| compound | case | functional | remark | shortest distance from N to the nearest N [Å] | shortest distance from N to the nearest Si [Å] | shortest distance from N to the nearest Mo [Å] | shortest distance from Si to the nearest Si [Å] | shortest distance from Si to the nearest Mo [Å] | shortest distance from Mo to the nearest Mo [Å] |
|---|---|---|---|---|---|---|---|---|---|
| amorphous Mo54Si36N10 | melt-quenched | GGA-PBEsol | a learned potential made the glass | 2.51 | 1.73 | 1.94 | 2.31 | 2.37 | 2.48 |